Task: estimate the r2SCAN+rVV10 result for one He atom in amorphous Si3N4 (at one cell's lowest site, centred 2.7 Å from the nearest atom of the undisturbed glass, closest contact He to N 2.72 Å) (remark: not checked against measurements; a learned potential made the glass).
Answer: dissolution energy (referenced to the free gas, negative if favorable) 0.08 eV and zero-point energy correction to the solution energy 0.04 eV

Task: estimate the r2SCAN ΔSCF result for a Si atom (bonded to 1 H at 1.58 Å, 4 O at 1.71 to 1.89 Å and 1 N at 1.94 Å; bonded to the added H; 2.1 Å into the amorphous SiO2 from the electrode's outer plane) at interstitial H (2.0 Å into the amorphous SiO2 from the electrode's outer plane) in a stack of sandwich of non-crystalline SiO$_2$ between TiN(001) slabs (oxygen content raised by 1.7 atoms per nm²) (remark: atoms' shifts narrowly missed their lab check; one small model of the interface; the oxide's binding energies are probably too high).
Answer: XPS binding energy of Si 2p with respect to the Fermi level, calibrated to a single experimental line 102.94 eV

Task: estimate the r2SCAN on r2SCAN+rVV10 geometries result for the reaction P=O + NH3 → P(NH2)-OH of one molecule with one P=O bond in PSG with a 1:8 P:Si atomic ratio (modeled as Si$_{32}$P$_4$O$_{74}$) (attack on P at one representative 1.46 Å double bond whose O is attached to 1 P, with P–O distances of 1.46, 1.55, 1.57 and 1.58 Å around the attacked atom) (remark: not checked against measurements; the glass is a bond-switching model; other bonds change too).
Answer: pre-reactive complex energy relative to the separated reactants (free molecule and empty glass) 0.12 eV

Task: estimate the ωB97X-D3(BJ) result for gaseous ZnCl(O2CH)⁻ (doublet, anion of: chloro(formato)zinc).
Answer: zero point energy (ZPE) 0.640 eV, lowest harmonic vibrational frequency 71 cm-1 and highest vibrational frequency in the harmonic approximation 2943 cm-1

Task: estimate the ωB97M-V//ωB97X-D3(BJ) result for the gas-phase reaction HfI4 + Si(OCH3)(OSiH3)3 → Hf(CH3O)I3 + SiI(OSiH3)3 (second reactant: a molecular model of a methoxy group; surface modeled: silica) (remark: another of the model's groups binds in the highest saddle, which may lie too low).
Answer: Eckart tunneling coefficient of the highest-lying transition state at 100 °C 1, Eckart tunneling coefficient of the highest-lying transition state at 200 °C 1, Eckart tunneling coefficient of the highest-lying transition state at 300 °C 1 and Eckart tunneling coefficient of the highest-lying transition state at 400 °C 1

Q: What does r²SCAN give for an O atom (bonded to 3 In; 2.79 Å from the defect) at an O vacancy holding two H (charge +2; as one H on metal and a hydroxyl; the missing O was bonded to 4 In; nearest metals In at 2.0 Å, In at 2.3 Å, In at 2.4 Å, In at 3.0 Å and In at 3.7 Å) in amorphous In2O3 (remark: not checked against measurements; a learned potential made the glass; without the cell's charged background, about 0.2 eV higher per unit of positive charge; with the core hole its sign may differ)?
A: The initial-state O 1s binding energy relative to the average for oxygen in the defect-free film is -0.14 eV and the initial-state ΔBE(O 1s) vs. the same atom without the defect is 0.17 eV.

Q: What does r2SCAN on r2SCAN+rVV10 geometries give for an O atom (in C9H23HfN2O; bonded to C and Hf; accepting an H bond from O) of the adsorbed product of the step O-Hf(NEtMe)3* + iPrOH → O-Hf(NEtMe)2(OiPr)* + HNEtMe (earlier: Hf(NEtMe)4 binds at O-H and loses NEtMe as HNEtMe) on (101) surface of α-cristobalite SiO$_2$ with a single-silanol density of 4.9 nm⁻² (surface concentration Γ = 0.61 nm⁻²) (remark: the product may have lower forms)?
A: The ground-state QTAIM charge of O is -1.24 e, the O Bader charge (core-hole state, incl. hole charge) is -0.72 e and the adsorbate Bader electron gain in the core-hole state (overstates charge transfer) is 0.13.

Task: estimate the HSE06 on r2SCAN geometries result for an O atom (bonded to 2 In and 2 Zn; 2.96 Å from the defect) at interstitial H (charge -1; as H on metal; nearest metals In at 1.8 Å, In at 2.0 Å, In at 2.9 Å, In at 2.9 Å and In at 3.0 Å) in amorphous In-Zn-O with In:Zn = 1:1 (remark: such values missed their lab check; a learned potential made the glass; usually not the lowest form at this charge).
Answer: ¹⁷O NMR quadrupolar coupling parameter C_Q -1.86 MHz

Q: What does B2GP-PLYP-D3(BJ)//ωB97X-D3(BJ) give for gas-phase Co(CO)$_3$(NO) fragmentation yielding Co(CO)$_3$ and NO (remark: not checked against measurements; spin-contaminated)?
A: The 0 K bond dissociation energy is 1.85 eV.

Task: estimate the ωB97M-V//PBE0-D3(BJ) result for gaseous Ru(CO)3(tBu-dad) (tBu-dad: 1,4-di-tert-butyl-1,4-diazabutadiene).
Answer: spin multiplicity 2S+1 of the electronic ground state 1

Task: estimate the r²SCAN result for the 180° domain wall on (010) in polar orthorhombic (Pca21) HfO2 (with the tetragonal pattern kept and the polar layers shifted by half a cell, strained across the polar axis by 0% along a and +1.5% along b) (remark: not checked against measurements).
Answer: domain wall energy density 344.5 mJ/m², areal energy barrier for the whole domain wall to move by one step, oxygen not leaving its cation tetrahedron 38.4 mJ/m² and polarisation change across the wall, with oxygen remaining in its cation tetrahedron 99.7 μC cm⁻²

Task: estimate the r²SCAN result for interstitial O in a-InGaZnO$_4$ at a reduced density of 5.24 g/cm³ (site whose relaxed geometry at charge 0 is a peroxide anion, neighbors In at 2.18 and 2.21 Å for one O, Ga at 1.96 Å and In at 2.22 Å for its partner, E$_F$ at the bottom of the conduction band, ½O$_2$ as reference) (remark: a learned potential made the glass; not checked against measurements, and a related check on crystals missed; one site in one model).
Answer: E$_f$ (q = 0) 0.61 eV and E$_f$ (q = -2) -1.83 eV